Calculated properties

Formula; Symmetry; Case; Functional; Remark; Result
a (001) superlattice of anatase TiO2 and SnO2; -; 5 and 1 cation planes in turn, stress-free, space group I-4m2; r²SCAN+rVV10; not checked against measurements; "O weight at the valence band maximum (VBM) 0.97; Ti weight at the conduction band minimum (CBM) 0.98"
monoclinic zirconium(IV) oxide; P2₁/c; Cl_O, charge +3, on the O site with 3 Zr at 2.05 to 2.16 Å, atom: O with 1 Cl at 1.80 Å and 3 Zr at 2.21 to 2.39 Å, 1.8 Å from the defect; r2SCAN meta-GGA; metastable, as the same atoms form a lower defect; "ground-state Bader charge of O -0.98 e; defect-induced change in the Bader charge on oxygen 0.32 e"
amorphous Ga2O3; -; O atom (neighbours Ga at 1.82 Å (which has 5 O), Ga at 1.90 Å (5 O), Ga at 1.95 Å (5 O)), defect-free, quenched sample 3, 1 eV broadening, energy scale calibrated to ZnO's measured peak; LAK with a full core hole on r²SCAN geometries; "such values missed their lab check; a learned potential made the glass"; "O K-edge absorption threshold (taken at a cross-section of 0.25 Mb) 532.23 eV; O K-edge XAS centroid (528–548 eV) 539.20 eV; location of the 1st of 4 maxima in the O K-edge absorption cross-section 534.4 eV; absorption peak position E_peak at the O K edge (peak 2 of 4) 536.0 eV; energy of the 3rd of 4 peaks in the O K-edge XAS spectrum 540.5 eV; O K-edge XANES peak energy (peak 4 of 4) 544.6 eV"
Ru; P63/mmc; Ti-F pair (Ti on Ru's site and F off-centre on a vacant Ru site), 96-site supercell, 3.58 Å apart, on lattice sites 4.27 Å apart, sharing 3 host neighbours, F beside 3 Ru; RPBE on rescaled r²SCAN geometries; "the same calculation in r2SCAN missed its lab check on indium's pairs in Cu and Ag; may include binding to the vacancy beside F; the interaction reaches far, so further shells and periodic images may matter"; binding energy (positive for attraction) -0.160 eV
clean (110) surface of RuAl; -; C atom (bonded to 3 C, and to Ru of the surface) of intact adsorbed (2,4-dimethylpentadienyl)(ethylcyclopentadienyl)ruthenium, adsorption density 1.00 nm⁻²; RPBE ΔSCF on r²SCAN+rVV10 geometries; "not checked against measurements; partly dissociated, with a bond stretched by over 18%"; core-level C 1s binding-energy shift (relative to C bonded to 3 C and Ru in gaseous Ru(EtCp)(dmpd), 1.43, 1.43, 1.51 and 2.15 Å from its heavy neighbours, after adding the adsorbate-free surface's work function) -0.87 eV
Si(100)-(2×1) with the dangling bond of every dimer atom saturated by one H; -; "F atom (in C5HCuF6O2; bonded to C; one of 6 alike) of the adsorbed product of the step Si-H* + Cu(hfac)2 → Si-Cu(hfac)* + Hhfac, adsorption density 0.85 nm⁻²"; PBEsol ΔSCF on r²SCAN+rVV10 geometries; "not checked against measurements; the product may have lower forms"; F 1s XPS chemical shift referenced to the F atom bonded to H in the free HF molecule -1.65 eV
aqueous Sn(OH)₃-OSn(OH)₃ + H₃PO₄ reaction (Sn–O cleavage, SnO₂ cluster model); -; 4 additional explicit waters, etchant concentration 1 mol/L, via initial coordination of the entering group to the metal; ωB97M-V/SMD//B3LYP-D4; "this method missed its lab check; includes the metal's uptake of water; the metal may hold too few waters; forms with a further bridge, which can be much lower, were left out"; "complexation free energy at 25 °C (reactant complex minus separated reactants) -108.8 kJ/mol; ΔG‡(TS1) vs. separated reactants (Sn–O formation, 25 °C) -80.0 kJ/mol; G_rel of the intermediate after coordination of a new non-water ligand to the metal and before bond cleavage (25 °C, reference: separated reactants) -124.3 kJ/mol; ΔGPC relative to isolated reactants (T = 25 °C) -97.8 kJ/mol"
polar orthorhombic (Pca21) ZrO2 with Y on 12.5% of the cation sites and W on 6.25% of the cation sites; -; stress-free, one quasi-random Zr26Y4W2O64 cell, uniform polarization reversal with the polar and spacer layers swapping roles; DFT-LDA; not checked against measurements; "ferroelectric switching barrier 21.3 meV per formula unit; reaction energy of polarization switching, E_final − E_initial, without dopant rearrangement 3.2 meV per formula unit; spontaneous polarisation along c, taken as half the switched charge 53.1 μC cm⁻²"